First-principles data

an As dangling bond (backed by one Al, one Ga and one In) with added F near the interface of Al2O3 on As-terminated In0.5Ga0.5As(001), 0.8 Å into the In0.5Ga0.5As from interface 2, the lower As-terminated (001) face of In0.5Ga0.5As against Al2O3
functional: TASK
remark: one site in one model; a lower structure may be missing; the passivant doesn't stay bonded at the defect; the defect moves or rebonds away from this site; the same calculation in HSE06 missed its lab check
(-1/-2) charge transition level above the VBM of In0.5Ga0.5As: 0.34 eV